First-principles data

Formula; Space group; Theory; Exfoliation energy [meV/Å^2]; E_exf [meV per atom]; E_exf (lower-energy stacking) [meV/Å^2]; Monolayer density of states at the Fermi level [per eV per atom]; Φ_monolayer [eV]
TaNb3Se8; R-3m; r²SCAN+rVV10; 22.4; 79; 24.7; 0.53; 5.04